Calculated properties

- Ir₂AsPO₈ in Imm2, #44: HSE06 (remark: doubtful: it includes the strain energy of another functional's geometry) energy of mixing ΔE_mix (reference states: IrAsO₄ and IrPO₄, both in space group I41md) 5.412 meV atom⁻¹